1. ordered PbS₀.₈Se₀.₂ (No. 139): GGA-PBEsol Voigt–Reuss–Hill shear modulus 32.27 GPa, Hill Young's modulus E_H 81.78 GPa, C11 99.68 GPa, C12 60.80 GPa, C13 14.90 GPa
2. CdGePBi (No. 24): PET-OMat-S+D3(BJ) (machine-learned potential) Voigt–Reuss–Hill shear modulus 15.98 GPa, Hill Young's modulus E_H 43.10 GPa, ν (Hill average) 0.349, longitudinal sound speed in the polycrystalline material 3.288 km/s, transverse sound velocity v_t of the polycrystalline aggregate 1.584 km/s, Debye temperature Θ_D from the average sound velocity 175.2 K
3. Mg₂PdO₄ (No. 65): MACE-MPA-0 (machine-learned potential) Voigt–Reuss–Hill shear modulus 54.84 GPa, Hill Young's modulus E_H 139.8 GPa, ν (Hill average) 0.274, longitudinal sound speed in the polycrystalline material 6.218 km/s, transverse sound velocity v_t of the polycrystalline aggregate 3.469 km/s, Debye temperature Θ_D from the average sound velocity 510.9 K
4. Li₂LaInTe₄ (No. 10): PET-MAD-S 1.6 (machine-learned potential) Voigt–Reuss–Hill shear modulus 18.47 GPa, Hill Young's modulus E_H 46.62 GPa, ν (Hill average) 0.262, longitudinal sound speed in the polycrystalline material 3.233 km/s, transverse sound velocity v_t of the polycrystalline aggregate 1.836 km/s, Debye temperature Θ_D from the average sound velocity 196.7 K
5. CaInF₆ (No. 225): PET-MAD-S 1.6 (machine-learned potential) Voigt–Reuss–Hill shear modulus 19.00 GPa, Hill Young's modulus E_H 51.20 GPa, C11 135.3 GPa, C12 16.23 GPa, C44 6.58 GPa, ν (Hill average) 0.347
6. Lu₂GeMoO₈ (No. 82): PET-MAD-S 1.6 (machine-learned potential) Voigt–Reuss–Hill shear modulus 39.28 GPa, Hill Young's modulus E_H 108.6 GPa, C11 271.8 GPa, C12 137.9 GPa, C13 87.40 GPa, C33 232.0 GPa
7. HfPdSi (No. 62): GGA-PBEsol Voigt–Reuss–Hill shear modulus 102.5 GPa, Hill Young's modulus E_H 259.7 GPa, ν (Hill average) 0.267, longitudinal sound speed in the polycrystalline material 5.412 km/s, transverse sound velocity v_t of the polycrystalline aggregate 3.050 km/s, Debye temperature Θ_D from the average sound velocity 403.2 K
8. Rb3KNa4S4 (I4mm): MACE-MPA-0 (machine-learned potential) Voigt–Reuss–Hill shear modulus 10.55 GPa, Hill Young's modulus E_H 27.57 GPa, maximum phonon frequency at Γ (simulation cell) 221.8 cm^-1, ΔE_mix vs. P4/nmm KNaS and P4/nmm RbNaS 2.326 meV atom⁻¹, ν (Hill average) 0.307, longitudinal sound speed in the polycrystalline material 3.855 km/s